formula	case	method	remark	result
bare (111) face of copper	reaction RuO4 → RuO4* (between the inhibitors) at a full inhibitor layer of 1,2,4-triazole (bound by triazole → C2H2N3* + ½ H2; 5.4 per nm²), supercell area of 1.48 nm²	rev-vdW-DF2//r2SCAN+rVV10	not checked against measurements; the inhibitors move aside, over an unknown barrier; the top may be a constrained point on the way into the layer	E_TS − E(separated reactants) 0.03 eV; E_a from the adsorbed state 0.44 eV
amorphous In-Ga-Zn oxide (In:Ga:Zn = 4:2:3)	O atom (bonded to 2 In, 1 Ga and 1 Zn; 2.47 Å from the defect) at an O vacancy holding one H (charge +1; as H on metal; the missing O was bonded to 2 In and 2 Zn; nearest metals Zn at 1.8 Å, Zn at 1.9 Å, In at 2.0 Å, In at 2.6 Å and In at 3.7 Å)	HSE06 on r2SCAN geometries	such values missed their lab check; a learned potential made the glass	¹⁷O quadrupole coupling constant (C_Q) -2.11 MHz